r2SCAN+rVV10 run on HgBe₂In₂Cl₆ in P-1 finished: mean Hg Bader volume = 35.5 Å³, mean Be Bader volume = 1.8 Å³, mean In Bader volume = 28.0 Å³, mean Cl Bader volume = 29.7 Å³